compound  symmetry  functional  result
monoclinic Sr4Ir3O10  P21/c, no. 14  r²SCAN  formation energy -2.0 eV per atom
monoclinic Zn12W11MoO48  C2, no. 5  r2SCANh  calculated band gap 4.0 eV